Calculated properties

otherwise pristine AlN(10-10) surface, reaction NH3(g) + C2H5* → NH2* + C2H6(g) (exchange with a surface group; the molecule's H atom bonds to the surface group's C atom, and the rest of the molecule stays on the surface) at a surface Al atom, H on an adjacent N atom, 1.23 nm² surface cell / r2SCAN+rVV10 (remark: not checked against measurements) / energy change on reactant adsorption (adsorbed minus separated): -2.06 eV / reaction energy with reactants and products at infinite separation: -1.14 eV / energy of the adsorbed products relative to the separated reactants, prior to desorption: -1.60 eV / desorption energy of the gas-phase product: 0.46 eV